CaPb2P2 [P-3m1, trigonal], lattice fixed to that of CaCd2P2 by PBE -> D(E) averaged from about 0.2 eV below to about 0.2 eV above E_F 0.301 states/eV per atom
TiMo3 [Cmmm] by PBE -> D(E) averaged from about 0.2 eV below to about 0.2 eV above E_F 0.894 states/eV per atom, Fermi-surface average of v_F 4.315 10⁵ m/s
cubic Laves phase ZrMo2 by PBE -> D(E) averaged from about 0.2 eV below to about 0.2 eV above E_F 0.547 states/eV per atom
Hf2RuC [P6_3/mmc, hexagonal], lattice fixed to that of Ti2RuC by PBE -> D(E) averaged from about 0.2 eV below to about 0.2 eV above E_F 0.491 states/eV per atom